compound; space group; functional; magnetic moment per atom [μB/atom]
Co5CuGe3; P63/mcm; r2SCAN; 0.12
Tl2Ni2US4; C2/m; r2SCAN; 0.00
Y2FeGe4; Amm2; r2SCAN; 0.00
SrFe2As2; I4/mmm; r2SCAN; 0.00
Ba5GaRu2O11; Pnma; r2SCAN; 0.00
Ca2NiRh2; Immm; r2SCAN; 0.00
Ti2Mn2Rh2GeSi; P-4m2; r2SCAN; 0.00
CrMnCoGe; F-43m; r2SCAN; 0.50
Gd(SH)S; P21/m; r2SCAN; 0.00
Rh2Pt9Cu; P4/mmm; r2SCAN; 0.00
ZnNiRhO4; Imma; r2SCAN+U; 0.14
Mg3Sc4Se8; C2/m; r2SCAN; 0.00
AlTi2Te4; C2/m; r2SCAN; 0.40
CsEuTaS4; P21/m; r2SCAN+rVV10; 1.00
MgNiO2; R-3m; r2SCAN+U; 0.00
FePd2Pt6; P42/mnm; r2SCAN; 0.65